First-principles data

When ordered Cd₀.₂₅Hg₀.₇₅Se₀.₂₅S₀.₂₅Te₀.₅ (space group #8) is calculated with PBEsol (remark: doubtful: it includes the strain energy of another functional's geometry), the energy of mixing from CdHg3Se2Te2 and CdHg3S2Te2 in the Cmm2 structure is 0.715 meV/atom.